Task: estimate the DFT (PBE) result for a freestanding sheet of ordered GeI₁.₂₅Br₀.₇₅ (remark: doubtful: it includes the strain energy of another functional's geometry).
Answer: mixing enthalpy ΔH_mix with respect to GeI₂ and GeBr₂ in the same 2D structure 3.567 meV/atom

Q: What does DFT (PBEsol) give for a sheet of GeIBr (remark: doubtful: the cell and its end members may not have kept one structure)?
A: The mixing enthalpy ΔH_mix with respect to GeI₂ and GeBr₂ in the same 2D structure is 4.844 meV/atom.